DFT results

Crystal, Space group, System, Functional, Remark, Specific surface energy [J m-2]
ZnSnBi2(110) surface, I-42d, 4.6 Å film, HSE06, doubtful: it includes the strain energy of another functional's geometry, 0.33
Pt3Sn4(001) surface, C2/m, 16.2 Å film, mBEEF, doubtful: it includes the strain energy of another functional's geometry, 0.80
Y3ZnAl2, P-3m1, "(10-10) surface, 4.4 Å film", LDA, doubtful: it includes the strain energy of another functional's geometry, 1.36
Pt4AgCu5, P4/mmm, "(101) surface, 5.4 Å film", HISS, doubtful: it includes the strain energy of another functional's geometry, 1.76